DFT results

r2SCAN+rVV10 shifted to the HSE06 gap run on CsTlY2S4 (P-6m2, #187) finished: ordinary refractive index at 589 nm = 2.49, index of refraction along c at a wavelength of 589 nm = 2.51
r²SCAN run on Pd9Au2Bi (P4/mmm) finished: mean Bader basin volume V_Bader of Pd = 15.5 Å^3, mean Bader basin volume V_Bader of Au = 17.4 Å^3, mean Bader basin volume V_Bader of Bi = 18.0 Å^3
r2SCAN+rVV10 run on AuSnTe4 (P2/m, #10) finished: unscreened Drude ħω_p = 3.23 eV, minimum unscreened plasma energy over polarizations = 1.88 eV, lowest plasmon frequency = 15.22 eV, solar absorptance of an opaque sample = 54 %, visible light transmittance of a 10 nm film = 36 %, hyperbolic window width = 0.00 eV
r2SCAN+U run on Rb3CoO4 (Imm2, #44) finished: mean Bader effective charge Q_B of Rb = 0.86 e, mean Bader effective charge Q_B of Co = 1.62 e, mean Bader effective charge Q_B of O = -1.05 e
r²SCAN run on Pt2ZnGa4 (R-3m) finished: L* value = 81, a* = 5, color parameter b* = 8, chroma C* = 10
r²SCAN run on FeCo3Pt4 (Pmma) finished: density of states at the Fermi level = 0.44 per eV per atom
r²SCAN run on Hf4CAs2N (P-3m1, #164) finished: real part of the relative permittivity at 633 nm = 2.9, imaginary permittivity ε″ at 633 nm = 16
r2SCAN+U run on BaMo2F8 (Immm) finished: electron effective mass m* = 1.10 m_e
r2SCAN with spin–orbit coupling run on Hf3VRh2 (P4/mmm, #123) finished: local orbital moment on V for spin quantisation along the c axis = -0.101 Bohr magnetons, local orbital moment on Rh for spin quantisation along the c axis = 0.001 Bohr magnetons, m_orb(V) for M ∥ b = -0.098 Bohr magnetons, m_orb(Rh) for M ∥ b = 0.004 Bohr magnetons
r²SCAN run on SrMnCuGe2 (I-4m2) finished: bulk modulus B = 72 GPa
r²SCAN run on Sr2ZnWO6 (P21/c) finished: modulus of rigidity (G) = 60.9 GPa, tensile modulus = 161 GPa, Poisson ratio (ν) = 0.32, density = 6.92 g/cm^3, bulk modulus under hydrostatic loading = 150 GPa, universal anisotropy index A^U = 0.49
r²SCAN run on Ca3Au2Al4 (C2/m, #12) finished: mean Bader effective charge Q_B of Ca = 1.38 e, mean Bader effective charge Q_B of Au = -2.66 e, mean Bader effective charge Q_B of Al = 0.29 e